Calculated properties

## Mo4Nb3Ta (Pmm2)
r2SCAN+D3(BJ)-ATM results
atomic volume: 17 Å3/atom

## SnSiS2Se2 (C2)
SCAN+rVV10 results
atomic volume: 26 Å3/atom

## AlInN2 (P3m1), +1.5% strain applied along the [0001] axis
DFT-PBEsol results
unit-cell edge length a: 3.295 angstrom
unit-cell edge length c: 5.530 angstrom
mass per unit volume: 5.422 g cm⁻³
mean nearest-neighbour distance: 1.960 angstrom
distance from aluminum to the closest atom in its first coordination shell: 1.878 angstrom
first-shell Al bond distance (max.): 1.985 angstrom

## GaInNAs (Pmn21)
OFR2 results
atomic volume: 19 Å3/atom

## YKFr2Cl6 (Fm-3m)
RS-DDH results
calculated minimum direct band gap: 8.049 eV

## C3Si11 (R3m)
DFT-PBEsol results
average DOS within approximately ±0.4 eV of the Fermi level: 0.191 states/eV per atom

## Cr3Ta4 (P6/mmm), uniaxial [0001] strain of +3.6%, laterally clamped
hybrid DFT (HSE06) results
average DOS within approximately ±0.2 eV of the Fermi level: 0.624 states/eV per atom
strain energy per atom: 22.50 meV atom⁻¹
uniaxial tensile stress (negative in compression): 12.57 GPa

## α-O (C2/m), at 1.5 GPa
HSE06+D3(BJ) results
maximum local spin moment: 0.830 Bohr magnetons